Simulation summary

With HSE06 hybrid DFT, we obtain for a Cr_Al center in zinc-blende aluminum arsenide in F-43m (energetically preferred configuration in each charge state) (remark: not checked against measurements) a relaxation volume (charge +1, Fermi level at the valence band top) of 0.5 Å³, a relaxation volume (charge +1, Fermi level at the conduction band bottom) of -3.0 Å³, a slope of the formation energy with tensile biaxial strain in the (001) plane (charge +1, Fermi level at the valence band top) of -2 meV/% and a slope of the formation energy with tensile strain under uniaxial stress along [110] (charge +1, Fermi level at the valence band top) of -1 meV/%.
With PBEsol at r2SCAN's lattice, we obtain for F on O's site next to interstitial H in ZrSiO4 in I41/amd (charge 0, C1 symmetry, local vibrational mode: the 2nd highest of 4, a bend or wag of H across its bond to Si) a harmonic wavenumber of 1293 cm-1.